According to HSE06, PdNi3 [I4/mmm] has a calculated bandgap of 0.00 eV.
According to r²SCAN, KU2S6 [Immm] has a calculated bandgap of 0.00 eV.
At the DD-r²SCANH level, AgTaO3 [Pm-3m] (on the lattice of KTaO3) shows a calculated bandgap of 3.57 eV.
According to HISS, C6H16Al2Cl4N2 [P-1] (+1% uniaxial strain along [010], other dimensions held) has a calculated bandgap of 7.71 eV.